Simulation summary

a mean-field microkinetic model on RPBE//rev-vdW-DF2 (worse than guessing on published processes) run on ABC-type thermal ALD of Rh on Rh(111) (A = Rh(EtCp)(CO)2, B = HI, C = H2), doses: 10 Pa for 2 s then 100 Pa for 10 s then 100 Pa for 10 s, with 5 s purges (remark: this model missed its lab check; the model has no sink for the precursor's carbon, so any that stays limits growth; unlimited, CVD-like growth from an endless supply of gas, with solid C favoured; may be a numerical spike) finished: net GPC (Rh, 100 °C) = 4.2 atoms/nm², net GPC (Rh, 200 °C) = 5.0 atoms/nm²
r²SCAN on HSE06 geometries run on quartz (silica) (P3_221), (H_i–Mg_Si) defect complex, charge 0, spin 1/2, about C1 symmetry, nucleus: H with 1 O at 0.97 Å, part of the defect, 2.61 Å from the atom with the most spin finished: ¹H isotropic hyperfine coupling constant = 0.07 MHz, axial component b of the ¹H hyperfine tensor (with A∥ = a + 2b) = 2.07 MHz, site spin magnetisation (Voronoi-cell integration) = -0.001 electrons
ωB97X-D3(BJ) run on gaseous ScCl3(NH3)⁻, doublet, anion of: amminetrichloroscandium finished: Hirshfeld charge of the scandium atom = 0.13 e, lowest Hirshfeld partial charge on any Cl atom = -0.43 e, highest q_Hirshfeld among the Cl atoms = -0.42 e, Hirshfeld charge of the ammine ligand = 0.15 e, unpaired spin population on scandium from Hirshfeld analysis = 0.89, Hirshfeld spin on each Cl = 0.02
DD-PBE0 run on oxygen interstitial (O_i) in a-In-Ga-Zn-O with In:Ga:Zn = 5:1:6, at a site where it rests at charge 0 as a peroxide ion, with O bonded to In at 2.20 Å, In at 2.28 Å, In at 2.55 Å, and O bonded to In at 2.23 Å, In at 2.28 Å, Zn at 2.40 Å (remark: a learned potential made the glass; not checked against measurements, and a related check on crystals missed; a single hole may be bound too weakly; one site in one model) finished: trap depth Ec − Et (0/-) = 0.29 eV, trap level Et − Ev (0/-) = 2.68 eV
DFT-HSE06 run on germanium, point defect N_Ge, total magnetic moment 1 μB for q = 0 and 0 μB for q = -1, metastable configuration at q = 0 (remark: from an extrapolated curve; such values missed their lab check) finished: Franck–Condon shift dFC in charge state 0, from the geometry of charge state -1 = 0.38 eV, SHR in charge state 0, from the geometry of charge state -1 = 24
rev-vdW-DF2//r²SCAN+rVV10 run on RuCpEt(CO)2 adsorbed on Si(100)-(2×1), with one Cl on each dimer atom, coverage 0.85 per nm², intact (remark: not checked against measurements) finished: Ead (negative values indicate attraction to the surface) = -0.44 eV
r²SCAN-D4//ωB97X-D3(BJ) run on gas-phase dissociative ionization e⁻ + Zr(iPr)Cl3 → ZrCl3 + iPr⁺ + 2 e⁻ (remark: not checked against measurements) finished: thermochemical reaction threshold ΔE(0 K) = 9.91 eV
RPBE ΔSCF on r²SCAN+rVV10 geometries run on uncovered (111) face of CoSi2 with a terminal silicon–cobalt–silicon trilayer, surface Co atom (bonded to 7 Si, and to Hf of the adsorbate; 0.5 Å below the adsorbate-free surface's top heavy atom) beside intact adsorbed HfCl4, surface concentration Γ = 0.91 nm⁻² (remark: its lab check passed, but had no case like this; at best metastable, as a reacted form is lower) finished: Co 2p3/2 relative binding energy (substrate line set to zero) = 0.15 eV
r²SCAN+rVV10 run on NH2- and NH-covered beta-phase Si3N4(0001) (6.0 and 6.0 per nm², respectively), Mo atom (in F4H2MoN; bonded to 4 F and N, and to N of the surface) of the adsorbed product of the step N-MoF5* + NH3 → N-MoF4(NH2)* + HF (earlier: MoF6 binds at N-H and loses F as HF), surface concentration Γ = 0.67 nm⁻² (remark: the product may have lower forms) finished: d_min(Mo–F) = 1.91 Å, max. Mo-F bond distance = 1.98 Å, bond length d(Mo-N) = 1.93 Å, interatomic distance of the Mo-N bond (adsorbate to substrate) = 1.77 Å, height along the surface normal, measured from the adsorbate-free slab's topmost heavy atom = 1.5 Å
r²SCAN-D4//ωB97X-D3(BJ) run on electron-attachment-induced dissociation of gaseous SnI into I⁻ and a neutral tin atom (remark: not checked against measurements; an atom's spin-orbit lowering may be too small) finished: thermochemical reaction threshold ΔE(0 K) = -0.15 eV
B2GP-PLYP-D3(BJ)//ωB97X-D3(BJ) run on gas-phase dissociation LaCl2(SMe) → LaCl2 + SMe (remark: not checked against measurements) finished: dissociation energy at 0 K = 3.72 eV
ωB97M-V/C-PCM//B3LYP-D4 with no outer waters run on aqueous ligand substitution [BF2(OH)2]⁻ + HF → [BF3(OH)]⁻ + H2O (remark: not checked against measurements, and ωB97M-V/SMD's mean absolute error on binding constants is 8.1 log units) finished: log Keq at 25 °C = 9.0